First-principles data

Calculations on Ta2O2N in P63/m with r2SCAN meta-GGA yield a mass per unit volume of 11.63 g/cm^3, a formation energy with respect to competing phases of 46 meV/atom, an atomization energy per atom of 7.52 eV per atom and a density of states at the Fermi level of 0.01 per eV per atom.
With r2SCAN meta-GGA, we obtain for SrAl2ZrO6 in P-1 a mass per unit volume of 4.07 g/cm^3 and an atomization energy per atom of 6.59 eV per atom.
Calculations on MnBe4Al in F-43m, #216 with r2SCAN meta-GGA yield a mass per unit volume of 3.41 g/cm^3, a formation energy with respect to competing phases of -39 meV/atom and a density of states at the Fermi level of 0.35 per eV per atom.
Calculations on Nb5Mn3 in Im-3m with r2SCAN meta-GGA yield a mass per unit volume of 8.63 g/cm^3, an atomization energy per atom of 5.14 eV per atom and a density of states at the Fermi level of 0.51 per eV per atom.
With r2SCAN meta-GGA, we obtain for Ba3IrO5 in P4/mbm a mass per unit volume of 7.54 g/cm^3, a formation energy with respect to competing phases of 24 meV/atom, an atomization energy per atom of 5.32 eV per atom and a density of states at the Fermi level of 0.24 per eV per atom.
With DFT (PBEsol), we obtain for MnCo3 in P63/mmc, #194 a mass per unit volume of 9.44 g/cm^3, a formation energy with respect to competing phases of 62 meV/atom and a density of states at the Fermi level of 1.12 per eV per atom.
Calculations on MgMnN2 in I-42d with r2SCAN meta-GGA yield a mass per unit volume of 3.86 g/cm^3, a formation energy with respect to competing phases of 253 meV/atom, an atomization energy per atom of 4.23 eV per atom and a density of states at the Fermi level of 0.35 per eV per atom.
Calculations on Sr3Cd2Pb2 in Immm, #71 with r2SCAN meta-GGA yield a mass per unit volume of 6.30 g/cm^3, a formation energy with respect to competing phases of 31 meV/atom, an atomization energy per atom of 2.43 eV per atom and a density of states at the Fermi level of 0.38 per eV per atom.
Calculations on FePdAl2 in Fm-3m, #225 with r2SCAN+rVV10 yield a mass per unit volume of 6.83 g/cm^3, a formation energy with respect to competing phases of 46 meV/atom, an atomization energy per atom of 4.75 eV per atom and a density of states at the Fermi level of 0.41 per eV per atom.
Calculations on CdTh5S4 in R-3m with r2SCAN meta-GGA yield a mass per unit volume of 9.23 g/cm^3, a formation energy with respect to competing phases of 73 meV/atom, an atomization energy per atom of 5.85 eV per atom and a density of states at the Fermi level of 0.77 per eV per atom.
With r2SCAN+rVV10, we obtain for YBiIrO5 in P-4m2 a mass per unit volume of 9.03 g/cm^3, a formation energy with respect to competing phases of 69 meV/atom, an atomization energy per atom of 5.56 eV per atom and a density of states at the Fermi level of 0.11 per eV per atom.
With r2SCAN+U, we obtain for Ni3Fe2TeO9 in P3c1, #158 a mass per unit volume of 5.96 g/cm^3 and a formation energy with respect to competing phases of 32 meV/atom.
With r2SCAN meta-GGA, we obtain for Cu2RhTiO6 in P1, #1 a mass per unit volume of 5.99 g/cm^3, a formation energy with respect to competing phases of 95 meV/atom and an atomization energy per atom of 4.99 eV per atom.
With r2SCAN+rVV10, we obtain for Mn7As3 in P63mc a mass per unit volume of 6.35 g/cm^3, a formation energy with respect to competing phases of 102 meV/atom, an atomization energy per atom of 3.58 eV per atom and a density of states at the Fermi level of 0.52 per eV per atom.
With r2SCAN meta-GGA, we obtain for SrZnS2 in Cmc21, #36 a mass per unit volume of 3.80 g/cm^3, a formation energy with respect to competing phases of 41 meV/atom and an atomization energy per atom of 3.98 eV per atom.
With r2SCAN+rVV10, we obtain for AgGeSiTe4 in P2/c a mass per unit volume of 5.42 g/cm^3, a formation energy with respect to competing phases of 12 meV/atom and an atomization energy per atom of 3.21 eV per atom.
Calculations on Nb2MnH2 in P-3, #147 with r2SCAN+rVV10 yield a mass per unit volume of 7.03 g/cm^3, a formation energy with respect to competing phases of 143 meV/atom, an atomization energy per atom of 4.43 eV per atom and a density of states at the Fermi level of 0.33 per eV per atom.
With r2SCAN+rVV10, we obtain for LiBiS2 in R-3m a mass per unit volume of 5.49 g/cm^3, a formation energy with respect to competing phases of -10 meV/atom and an atomization energy per atom of 3.44 eV per atom.
With r2SCAN meta-GGA, we obtain for Fe3In5O12 in P-6m2, #187 a mass per unit volume of 6.36 g/cm^3, a formation energy with respect to competing phases of 50 meV/atom and an atomization energy per atom of 4.74 eV per atom.
Calculations on quadruple perovskite SmCu3Fe4O12 with r2SCAN+U yield a mass per unit volume of 6.24 g/cm^3 and a formation energy with respect to competing phases of 6 meV/atom.
Calculations on CuGaP in P3 with r2SCAN+rVV10 yield a mass per unit volume of 5.32 g/cm^3, a formation energy with respect to competing phases of 82 meV/atom, an atomization energy per atom of 3.83 eV per atom and a density of states at the Fermi level of 0.18 per eV per atom.
With r2SCAN meta-GGA, we obtain for Sc2Nb3V2Mn8 in I-4, #82 a mass per unit volume of 6.61 g/cm^3, a formation energy with respect to competing phases of 82 meV/atom, an atomization energy per atom of 4.21 eV per atom and a density of states at the Fermi level of 0.84 per eV per atom.
With r2SCAN meta-GGA, we obtain for ZnInGeN3 in P21, #4 a mass per unit volume of 6.44 g/cm^3, a formation energy with respect to competing phases of 46 meV/atom and an atomization energy per atom of 3.90 eV per atom.
With DFT (PBEsol), we obtain for Ti4O in Cmce, #64 a mass per unit volume of 4.92 g/cm^3, a formation energy with respect to competing phases of 18 meV/atom and a density of states at the Fermi level of 0.78 per eV per atom.
With r2SCAN meta-GGA, we obtain for VWC2 in P63/mmc, #194 a mass per unit volume of 11.11 g/cm^3, a formation energy with respect to competing phases of 152 meV/atom, an atomization energy per atom of 7.21 eV per atom and a density of states at the Fermi level of 0.33 per eV per atom.
Calculations on VCoB8 in P21212, #18 with r2SCAN meta-GGA yield a mass per unit volume of 4.39 g/cm^3, a formation energy with respect to competing phases of 108 meV/atom, an atomization energy per atom of 6.08 eV per atom and a density of states at the Fermi level of 0.23 per eV per atom.
With r2SCAN+rVV10, we obtain for TiRu2O7 in Pnna a mass per unit volume of 5.74 g/cm^3, a formation energy with respect to competing phases of 32 meV/atom and an atomization energy per atom of 5.56 eV per atom.
With r2SCAN+rVV10, we obtain for InVTe3 in P21/m, #11 a mass per unit volume of 6.09 g/cm^3, a formation energy with respect to competing phases of 22 meV/atom and an atomization energy per atom of 3.50 eV per atom.
Calculations on Cu2Ga5O2N in P21/c with r2SCAN meta-GGA yield a mass per unit volume of 6.23 g/cm^3, a formation energy with respect to competing phases of 88 meV/atom, an atomization energy per atom of 4.04 eV per atom and a density of states at the Fermi level of 0.12 per eV per atom.
With r2SCAN meta-GGA, we obtain for ZnGeSiO5 in R3m, #160 a mass per unit volume of 4.01 g/cm^3, a formation energy with respect to competing phases of 248 meV/atom and an atomization energy per atom of 5.02 eV per atom.
Calculations on beta-MnB4O7 with r2SCAN+U yield a mass per unit volume of 3.71 g/cm^3 and a formation energy with respect to competing phases of 31 meV/atom.
With r2SCAN meta-GGA, we obtain for Sr2AlS3 in P21, #4 a mass per unit volume of 3.13 g/cm^3, a formation energy with respect to competing phases of 91 meV/atom and an atomization energy per atom of 4.61 eV per atom.